Simulation summary

Within DFT-LDA, Pb-doped, O-deficient anatase TiO2 (1 Pb_Ti + 1 V_O in 12 f.u.) (lowest-energy config. found, stress σ = 0, s.g. P1) (remark: not checked against measurements; the anatase cell is partly reconstructed) is found to have a computed VBM–CBM gap of 2.57 eV.

The reaction SiH3Cl(g) → SiH2Cl* + H* (dissociative adsorption) at the two atoms of one dimer (bare Si and bare Si) on otherwise chlorine-terminated Si(001)-2×1 surface (cell area 2.36 nm²) was studied in HSE06-D3(BJ)//r²SCAN+rVV10 (remark: its k-points omit Γ, so the gap may be too wide), where its computed HOMO–LUMO gap of the thin slab before reaction (including surface states) equals 1.56 eV, its E_HOMO − E_vac of the slab before the reaction step equals -6.31 eV, its energy of the slab's lowest unoccupied state relative to the vacuum level before reaction equals -4.75 eV, its computed HOMO–LUMO gap of the thin slab at the TS (including surface states) equals 2.01 eV and its computed post-reaction bandgap of the thin slab with surface states included and the products still adsorbed equals 2.29 eV.

A free-standing 1.19 nm thick (111) film of Au in Fm-3m (5 atomic layers, 300 K, current along [10-1]) was studied in PBEsol on rescaled r²SCAN geometries (remark: not checked against measurements), where its ballistic conductance per unit width at E − E_F = -0.2 eV equals 14.1 G₀/nm, its ballistic conductance per unit width at E − E_F = -0.1 eV equals 14.2 G₀/nm, its ballistic conductance per unit width at E − E_F = +0.1 eV equals 14.5 G₀/nm and its ballistic conductance per unit width at E − E_F = +0.2 eV equals 14.7 G₀/nm.

A Mn-for-Al substitution (MnAl) in w-AlN (ground-state structure at each charge state q) was studied in r2SCAN meta-GGA (remark: not checked against measurements), where its Ω_rel at q = 0 equals 2.7 Å³, its dE_f/dε for biaxial strain in the (001) plane, tension positive, q = 0 equals -120 meV/% and its dE_f/dε (uniaxial stress ∥ [100], tensile ε > 0, q = 0) equals -43 meV/%.

a single rhodium atom on the (111) face of iridium was studied in DFT (PBEsol) (remark: the same calculation in r2SCAN+rVV10 missed its lab check on metal adatoms), where its ΔE_ads from the free atom (negative = exothermic) equals -5.274 eV.

Within DFT-LDA, magnesium- and tin-codoped wurtzite AlN, with 12.5% and 12.5% of cation sites occupied, respectively (zero external stress, random alloy modelled by one Al36Mg6Sn6N48 SQS) (remark: the same calculation in r2SCAN+rVV10 missed its lab check) is found to have a thickness-extensional coupling factor squared, k_t² of 9.5 %.

Within PBEsol (partly with r²SCAN force constants) + T-matrix and Boltzmann transport, a Ge-for-Si substitution (GeSi) in 4H-SiC in P63mc, hexagonal (4H, Si h-site, charge state 0, defect density 1e20 cm-3, 300 K, BTE-RTA) (remark: the same calculation in r2SCAN missed its lab check) is found to have a phonon frequency f_50 at 50% of the accumulated κ_ph of 3.1 THz and a phonon mean free path at 50% cumulative thermal conductivity of 970 nm.

Within PBEsol ΔSCF on r²SCAN+rVV10 geometries, an O atom (in C4H10O3P; bonded to P, and to Zr of the surface) of reacted BuPO3H2 (split into C4H10O3P (on Zr) and H (on O)) on hydroxylated monoclinic ZrO2(-111), with 4.5 bridging OH per nm² (coverage 0.75 per nm²) (remark: its lab check passed, but had no case like this; other products may be lower) is found to have an O 1s BE (vs. E_vac of the adsorbate-free surface, one-point calibration to experiment) of 536.04 eV and a ΔBE(O 1s) vs. the substrate peak of 1.21 eV.

P on Ge's site in rutile GeO2 in P42/mnm (charge +1, no free-carrier scattering, averaged over directions) was studied in r²SCAN + T-matrix and Boltzmann transport (remark: this method missed its lab check on dopants that give free carriers; the defect's scattering is probably a little low), where its lattice thermal conductivity (LTC) with 1 × 10^17 defects/cm^3 at T = 300 K equals 53.5 W/m-K, its 300 K lattice thermal conductivity at a defect density of 1E18 cm-3 equals 53.4 W/m-K, its phononic thermal conductivity at 300 K with 1 × 10¹⁹ defects per cubic centimetre equals 52.7 W/m-K, its phonon thermal conductivity at 300 K and a defect density of 1 × 10²⁰ cm⁻³ equals 47.0 W/m-K and its lattice thermal conductivity at 300 K for a defect concentration of 1 × 10²¹ cm⁻³ equals 28.7 W/m-K.

Within scalar-relativistic MP2, an isolated pair of neutral As and Mo atoms (lowest electronic state found, relative to the separate atoms) (remark: not checked against measurements; less sure, as one determinant describes the pair poorly) is found to have an E_int at R = 1.2 Å of 67.01 eV.

Within HSE06 ΔSCF on r²SCAN+rVV10 geometries, a surface Si atom (bonded to O and 2 C, and to O of the adsorbate; 1.3 Å below the adsorbate-free surface's top heavy atom) beside reacted CO2 (turned into C2H3O2 (with CH3 from the slab, on Si)) on TMS-functionalized α-cristobalite SiO2(101) with 2.4 O-TMS and 2.4 OH per nm² (surface coverage 0.61 nm⁻²) (remark: its lab check passed, but had no case like this; one of several forms of this termination; other products may be lower) is found to have a Si 2p3/2 BE (vs. E_vac of the adsorbate-free surface, one-point calibration to experiment) of 107.13 eV and a ΔBE(Si 2p3/2) vs. the substrate peak of -0.74 eV.

An O atom (bonded to 4 In; 3.26 Å from the defect) at interstitial H (charge -1; as H on metal; nearest metals Zn at 1.7 Å, In at 2.0 Å, Zn at 3.0 Å, In at 3.0 Å and Zn at 3.5 Å) in amorphous In-Ga-Zn-O (In:Ga:Zn = 2:1:3) was studied in LAK on r²SCAN geometries (remark: such values missed their lab check; a learned potential made the glass; usually not the lowest form at this charge; the sign means little, as η is near 1), where its oxygen-17 quadrupolar coupling C_Q equals -1.28 MHz.

Within r2SCAN meta-GGA, a Zn atom (neighbours O at 1.79, 1.92 and 1.98 Å; nearest metal Zn at 2.58 Å; 2.53 Å from the defect) at an O vacancy (charge +2; the missing O was bonded to 4 Zn; nearest metals Zn at 2.4 Å, Zn at 2.5 Å, Zn at 2.5 Å, Zn at 2.6 Å and Zn at 2.8 Å) in amorphous ternary oxide containing indium and zinc in a mole ratio of 1 to 3 (remark: such values missed their lab check; a learned potential made the glass) is found to have a zinc-67 quadrupolar coupling C_Q of 49.9 MHz and a quadrupole asymmetry parameter η of 0.74.

Within RPBE//rev-vdW-DF2, SiHF3* on Rh(111) (remark: the same calculation in rev-vdW-DF2 missed its lab check; some starts fell apart, so it may be short-lived) is found to have a binding energy to the surface (negative if bound) of 0.14 eV and an E_form (ref. HF(g), SiH4(g), H2(g)) of -3.38 eV.

titanium-doped HfO2 in the polar Pca2_1 phase, Ti on 6.25% of cation sites (in-plane lattice fixed to the polar phase's (111) plane at +1% biaxial strain, most stable orientation of this phase, one Hf30Ti2O64 special quasirandom structure) was studied in r2SCAN meta-GGA (remark: not checked against measurements), where its ΔE vs. polar Pca21 film equals 0.0 meV per formula unit.

Within RPBE at r²SCAN's lattice, the N-H pair (N_O–H_i) in wurtzite ZnO (q = 0, point group Cs) is found to have a d(H···O) from the defect H to the closest acceptor it faces of 2.296 Å and a N–H bond length at the defect of 1.033 Å.

An H atom (neighbours Zn at 1.64 Å (which has 3 O), Zn at 1.73 Å (3 O); nearest O at 2.65 and 2.77 Å) at an O vacancy holding one H (charge 0; as H on metal; the missing O was bonded to 1 In and 3 Zn; nearest metals Zn at 2.0 Å, Zn at 2.2 Å, Zn at 2.3 Å, In at 2.4 Å and Zn at 2.7 Å) in amorphous ternary oxide containing indium and zinc in a mole ratio of 1 to 2 was studied in r2SCAN meta-GGA (remark: not checked against measurements; a learned potential made the glass; it may ionize in a larger cell; this form is never the stable one in HSE06), where its isotropic ¹H HFCC equals 30.7 MHz, its principal hyperfine parameter A_ii of ¹H (smallest in magnitude) equals 27.3 MHz, its intermediate-magnitude principal value of the ¹H hyperfine tensor equals 27.7 MHz and its largest-magnitude principal value of the ¹H hyperfine tensor equals 37.0 MHz.

Within transition-state theory with Eckart tunneling on r²SCAN-D4//ωB97X-D3(BJ), the gas-phase protolysis SiH2I2 + HCOOH → SiHI2OCHO + H2 (remark: the same calculation in ωB97M-V missed its lab check on rates) is found to have a log₁₀ of the second-order rate constant (cm³ molecule⁻¹ s⁻¹) in the infinite-pressure limit at 100 °C of -24.3, a log₁₀ of the second-order rate constant (cm³ molecule⁻¹ s⁻¹) in the infinite-pressure limit at 200 °C of -22.4, a log₁₀ of the second-order rate constant (cm³ molecule⁻¹ s⁻¹) in the infinite-pressure limit at 300 °C of -21.1 and a log₁₀ of the second-order rate constant (cm³ molecule⁻¹ s⁻¹) in the infinite-pressure limit at 400 °C of -20.2.

the surface reaction SiH2_ads → SiH_ads + H_ads on single-crystal Ni(111) was studied in harmonic transition-state theory on r²SCAN+rVV10//rev-vdW-DF2 (remark: the same calculation in rev-vdW-DF2 missed its lab check on barriers), where its log10 of the reverse rate constant in s⁻¹ at 300 °C, per site at unit coverages equals 11.1.

Within DD-RSH-CAM, Zr on Al's site in GaAl7N8 in Cm (an ordered alloy, on the 4b site with 4 N neighbours at a mean 1.89 Å) is found to have a distance between Zr and its nearest neighbor N in the -2 charge state of 2.02 Å and a distance of the Zr atom from the lattice site, charge -2 of 0.42 Å.

A Zn atom (bonded to 4 O at 1.95 to 2.10 Å) in a-InGaZnO4 (low density, 5.24 g/cc) (defect-free, melt-quenched sample 5) was studied in HSE06 on r²SCAN geometries (remark: such values missed their lab check; a learned potential made the glass), where its zinc-67 quadrupolar coupling C_Q equals 17.1 MHz.

One impact of a neutral 14 eV Ar atom on (0001) graphite surface (incident angle 60° (0° = normal), undeflected path 1.79 Å from one C and 1.37 Å from a second, both in the topmost layer, sample at 0 K) was studied in r²SCAN molecular dynamics (remark: one trajectory, not a mean), where its maximum depth d_max of Ar below the topmost host atom (negative above it) equals -1.91 Å, its minimum projectile–C distance along the trajectory equals 2.18 Å and its largest recoil energy imparted to any one carbon atom of the target equals 0.68 eV.

Within transition-state theory on optB88-vdW//r²SCAN+rVV10 (no better than guessing on published processes), the initial uptake of dichlorobis(cyclopentadienyl)hafnium after the inhibitor (dimethylamino)trimethylsilane (100 Pa; a layer with a one-molecule gap in each cell wherever it stays) on bare Cu(111) as against amorphous SiO2 with 4.1 × 10¹⁴ OH/cm² (precursor pressure at the surface 10 Pa) (remark: r2SCAN+rVV10 missed its lab check on sticking probabilities; first steps on ideal surfaces, not a film's selectivity; one patch of a glass that a learned potential made; the limits are for a further step that takes 1 s or no time; the reference surface relaxed to a lower form; the slab has a lower form; this approach missed its lab check on selectivity; uptake on Cu(111) may be too high; uptake on SiO2 may be too high) is found to have a lower bound on the base-10 logarithm of the uptake rate on Cu(111) relative to SiO2 at 150 °C of 2.0, a lower bound on the base-10 logarithm of the uptake rate on Cu(111) relative to SiO2 at 250 °C of -0.7, an upper limit of the log10 uptake-rate ratio Cu(111)/SiO2 at 150 °C of 9.2 and an upper limit of the log10 uptake-rate ratio Cu(111)/SiO2 at 250 °C of 7.4.

Within HSE06 ΔSCF on r²SCAN geometries, Hg at a substitutional site (HgGe) in diamond-cubic Ge in Fd-3m, cubic (at the measured lattice, charge -2, atom: Ge with 3 Ge at 2.42 to 2.43 Å and 1 Hg at 2.50 Å, 2.5 Å from the defect) (remark: such values missed their lab check; one k-point can split like atoms by about 0.3 eV) is found to have a Ge 2p BE shift vs. pristine crystal of -0.97 eV.